Simulation summary

Mn2VSe3 (#160) | r2SCAN | density ρ: 5.64 g/cc | E_hull (compound itself excluded from the hull): 39 meV atom⁻¹ | cohesive energy per atom: 4.06 eV/atom
GdZn3 (#221) | r2SCAN | density ρ: 7.56 g/cc | E_hull (compound itself excluded from the hull): 182 meV atom⁻¹ | cohesive energy per atom: 2.30 eV/atom | DOS at EF: 0.74 per eV per atom
FeOCl (P42/m) | r²SCAN+rVV10 | density ρ: 3.86 g/cc | cohesive energy per atom: 4.47 eV/atom [observed: FeOCl (Pmmn): density = 3.606 g/cm³ (single crystal, X-ray density)]
LiV3O6 (#14) | r2SCAN | density ρ: 4.57 g/cc | E_hull (compound itself excluded from the hull): 46 meV atom⁻¹ | cohesive energy per atom: 5.86 eV/atom | DOS at EF: 0.16 per eV per atom
TaIrP (#62) | r2SCAN | density ρ: 15.59 g/cc | E_hull (compound itself excluded from the hull): 189 meV atom⁻¹ | cohesive energy per atom: 6.86 eV/atom | DOS at EF: 0.69 per eV per atom
K4PdP2Cl2 (#46) | r²SCAN+rVV10 | density ρ: 2.52 g/cc | cohesive energy per atom: 3.29 eV/atom
CsPd2P2 (#63) | r²SCAN+rVV10 | density ρ: 5.57 g/cc | E_hull (compound itself excluded from the hull): -7 meV atom⁻¹ | cohesive energy per atom: 3.95 eV/atom | DOS at EF: 0.28 per eV per atom
Sc2Hf3Pt3C (#193) | r2SCAN | density ρ: 13.16 g/cc | cohesive energy per atom: 6.82 eV/atom | DOS at EF: 0.847 per eV per atom
Na2MoTcO6 (#2) | r2SCAN | density ρ: 4.97 g/cc | cohesive energy per atom: 5.13 eV/atom | DOS at EF: 0.112 per eV per atom
VO2 (P21/c) | r2SCAN | density ρ: 4.18 g/cc | E_hull (compound itself excluded from the hull): 22 meV atom⁻¹ | cohesive energy per atom: 6.04 eV/atom [observed: density = 4.65 g/cm³, cohesive energy = 5.9241 eV per atom (monoclinic, 0 K)]
PdGa (#221) | PBE | density ρ: 9.68 g/cc | cohesive energy per atom: 3.73 eV/atom | DOS at EF: 0.32 per eV per atom
KTlTe2 (#82) | r²SCAN+rVV10 | density ρ: 6.05 g/cc | E_hull (compound itself excluded from the hull): 22 meV atom⁻¹ | cohesive energy per atom: 2.71 eV/atom
Mn2Pt3O8 (#12) | r²SCAN+U+rVV10 | density ρ: 8.73 g/cc | E_hull (compound itself excluded from the hull): 101 meV atom⁻¹
Mg7Fe3O10 (#123) | r²SCAN+U | density ρ: 4.30 g/cc | E_hull (compound itself excluded from the hull): 20 meV atom⁻¹
MnNbO4 (#14) | r2SCAN | density ρ: 5.23 g/cc | cohesive energy per atom: 6.04 eV/atom [observed: MnNbO4 (rutile, P42/mnm): density = 5.02 g/cm³ (293 K, pycnometry)]
Y2Pt2In (#127) | r2SCAN | density ρ: 10.32 g/cc | DOS at EF: 0.57 per eV per atom
KLiSnTe2 (#62) | r²SCAN+rVV10 | density ρ: 4.25 g/cc | cohesive energy per atom: 3.04 eV/atom
AcRhPo (#216) | r²SCAN+rVV10 | density ρ: 10.44 g/cc | cohesive energy per atom: 5.00 eV/atom | DOS at EF: 0.015 per eV per atom
Mn2MoBr7 (#13) | r²SCAN+U+rVV10 | density ρ: 3.93 g/cc | E_hull (compound itself excluded from the hull): 40 meV atom⁻¹
Zr2TcFe (#225) | r2SCAN | density ρ: 8.12 g/cc | E_hull (compound itself excluded from the hull): 93 meV atom⁻¹ | cohesive energy per atom: 5.77 eV/atom | DOS at EF: 1.10 per eV per atom
Li2BaSi (#59) | HSE06 | density ρ: 3.04 g/cc | E_hull (compound itself excluded from the hull): -30 meV atom⁻¹ [observed: density = 2.99 g/cm³ (X-ray density)]
Cs4SbCl (P4/mmm) | r²SCAN+rVV10 | density ρ: 3.58 g/cc | E_hull (compound itself excluded from the hull): 82 meV atom⁻¹ | cohesive energy per atom: 2.29 eV/atom
CmBO3 (#36) | r2SCAN | density ρ: 9.33 g/cc | E_hull (compound itself excluded from the hull): 95 meV atom⁻¹ | cohesive energy per atom: 6.79 eV/atom
MgZr3H8 (#221) | r2SCAN | density ρ: 4.71 g/cc | cohesive energy per atom: 3.66 eV/atom | DOS at EF: 0.10 per eV per atom
YbSO4 (#181) | PBE | density ρ: 4.73 g/cc | E_hull (compound itself excluded from the hull): 5 meV atom⁻¹ | cohesive energy per atom: 4.95 eV/atom
Ce2Sn5Bi (#139) | r2SCAN | density ρ: 8.23 g/cc | E_hull (compound itself excluded from the hull): 43 meV atom⁻¹ | cohesive energy per atom: 3.84 eV/atom | DOS at EF: 0.73 per eV per atom
Na3GdI6 (C2/m) | PBE | density ρ: 3.96 g/cc | E_hull (compound itself excluded from the hull): 3 meV atom⁻¹ | cohesive energy per atom: 2.83 eV/atom
Cr2Be3Si (#63) | r2SCAN | density ρ: 4.44 g/cc | E_hull (compound itself excluded from the hull): 57 meV atom⁻¹ | cohesive energy per atom: 4.05 eV/atom | DOS at EF: 0.40 per eV per atom
LiTcO(PO4) (#67) | r2SCAN | density ρ: 4.24 g/cc | E_hull (compound itself excluded from the hull): 84 meV atom⁻¹ | cohesive energy per atom: 5.26 eV/atom
Pd5AuBi4 (#25), no spin | r2SCAN | density ρ: 12.51 g/cc | cohesive energy per atom: 3.49 eV/atom | DOS at EF: 0.402 per eV per atom
KSnAs (#186) | r2SCAN | density ρ: 4.07 g/cc | E_hull (compound itself excluded from the hull): -38 meV atom⁻¹ | cohesive energy per atom: 2.83 eV/atom
Cs4SrBi2 (#132) | r²SCAN+rVV10 | density ρ: 5.02 g/cc | E_hull (compound itself excluded from the hull): 7 meV atom⁻¹ | cohesive energy per atom: 2.14 eV/atom